Simulation summary

hydroxylated (0001) surface of hexagonal La₂O₃ with 10.0 OH groups per nm², C atom (in C8H20N2OTa; bonded to 3 H and C; one of 5 alike) of the adsorbed product of the step O-Ta(NtBu)(NEt2)2* + H2O → O-Ta(NtBu)(NEt2)(OH)* + HNEt2 (earlier: Ta(NtBu)(NEt2)3 binds at O-H and loses NEt2 as HNEt2), coverage 0.83 per nm² | r2SCAN on r2SCAN+rVV10 geometries (remark: one of several forms of this termination; the surface is metastable, as it has a lower form; the product may have lower forms) | Bader atomic charge q(C) in the electronic ground state -0.05 e | range of initial-state C 1s core-level shifts among like atoms (max − min) 0.57 eV
hydroxylated monoclinic HfO2(-111), with 2.3 terminal OH, 2.3 bridging OH and 2.3 H2O per nm², C atom (in C5H7O2; bonded to O and 2 C; one of 2 alike) of reacted acetylacetone (enol) (split into C5H7O2 (on Hf) and H (on O)), coverage 0.76 per nm² | r2SCAN on r2SCAN+rVV10 geometries (remark: other products may be lower) | Bader atomic charge q(C) in the electronic ground state 0.82 e | atoms-in-molecules (AIM) charge on C with the core vacancy present and its charge counted -0.34 e | core-hole-induced increase in the adsorbate's Bader electron count (overestimates CT) 0.16 | range of initial-state C 1s core-level shifts among like atoms (max − min) 0.07 eV
β-Si3N4(0001) with 6.0 NH2 and 6.0 NH per nm², C atom (in a molecule with no bond to the surface; bonded to 3 H and C; one of 8 alike) of intact adsorbed Hf(NEt2)4, coverage 0.67 per nm² | r2SCAN on r2SCAN+rVV10 geometries | Bader atomic charge q(C) in the electronic ground state 0.03 e | atoms-in-molecules (AIM) charge on C with the core vacancy present and its charge counted -1.09 e | core-hole-induced increase in the adsorbate's Bader electron count (overestimates CT) 0.05 | range of initial-state C 1s core-level shifts among like atoms (max − min) 0.22 eV
OH-terminated α-quartz SiO₂(0001) with 9.7 OH nm⁻² as geminal silanols, C atom (in C6H20AlN3; bonded to 3 H and N; C-N 1.45 Å) of reacted Al(NMe2)3 (turned into C6H20AlN3 (with H2 from the slab, on O)), coverage 0.70 per nm² | r2SCAN on r2SCAN+rVV10 geometries (remark: other products may be lower) | Bader atomic charge q(C) in the electronic ground state 0.39 e | atoms-in-molecules (AIM) charge on C with the core vacancy present and its charge counted -0.76 e | core-hole-induced increase in the adsorbate's Bader electron count (overestimates CT) 0.06